Compound; Case; Theory; Remark; Result
(101) face of α-cristobalite (SiO₂) bearing 4.9 single silanols (≡Si–OH) per square nanometre; "reaction O-Ta(NtBu)(NMe2)2* + NH3 → O-Ta(NtBu)(NH2)(NMe2)* + HNMe2 (co-reactant's ligand exchange; following O-H* + Ta(NtBu)(NMe2)3 → O-Ta(NtBu)(NMe2)2* + HNMe2; the grafted Ta is bonded to one O of the surface), 1.63 nm² cell"; HSE06-D3(BJ)//r²SCAN+rVV10; -; energy of the slab's lowest unoccupied state relative to the vacuum level after reaction and removal of any gas-phase product -0.91 eV
β-Si₃N₄(0001) with surface group densities of 6.0 nm⁻² for OH and 6.0 nm⁻² for NH; "etch step (*N)Si(OH)3 + H2O(g) → *NH + Si(OH)4(g) (H2O breaking the last Si-N back bond; once the site has reacted with 2 H2O), 1.50 nm² cell"; r²SCAN+rVV10; "one edge is a state of the slab's back; the reference surface relaxed to a lower form; the surface is metastable, as it has a lower form"; slab LUMO energy vs. vacuum after reaction, with any gas-phase product removed -1.79 eV